First-principles data

With r²SCAN molecular dynamics, we obtain for a primary knock-on silicon atom in Si3N4 (β-Si3N4 type, site 4-fold coordinated by N, 182-atom simulation cell at 0 K, initial velocity tilted ≈3° from [0001] and 31° from head-on with a bonded atom, Si lying 2.9 Å along the initial line of flight and 0.1 Å off it) (remark: not checked against measurements; there may be one vacancy fewer) a threshold displacement energy (for a Frenkel pair, not necessarily of the struck atom) of 102 eV.

With r²SCAN molecular dynamics, we obtain for a primary knock-on tungsten atom in WS2 (polytype 2H, knock-on atom with 6 bonds to S, 150-atom box at 0 K, r2SCAN+rVV10 cell parameters, knock-on direction roughly 3° from [0001] and 48° away from heading toward a bonded neighbor, S atom 4.7 Å ahead lying 0.2 Å off the launch axis) (remark: not checked against measurements; not every stronger kick left damage) a threshold displacement energy (for any lasting damage) of 15.0 eV and a threshold displacement energy (for a Frenkel pair, not necessarily of the struck atom) of 15.0 eV.

With r²SCAN molecular dynamics, we obtain for a primary knock-on gallium atom in cubic GaP (space group F-43m) (struck atom coordinated to 4 P, 144 atoms per cell, 0 K, momentum transfer along [0.27 -0.77 1], 48° off the direction to a bonded atom, Ga lying 3.8 Å downrange at a lateral offset of 0.9 Å) (remark: not checked against measurements) a threshold displacement energy (for any lasting damage) of 12.5 eV and a threshold displacement energy (for a Frenkel pair, not necessarily of the struck atom) of 12.5 eV.

Calculations on a primary knock-on silicon atom in SiO2 (alpha-quartz phase, 4 bonds to O, simulation cell of 180 atoms at 0 K, initial velocity roughly 3° from [11-20] and 56° from head-on to a bonded neighbour, Si atom 4.9 Å forward along that line and 0.3 Å off it) with r²SCAN molecular dynamics (remark: this method missed its lab check in oxides; may depend on what counts as a vacant site) yield a threshold displacement energy (for a Frenkel pair, not necessarily of the struck atom) of 41.0 eV.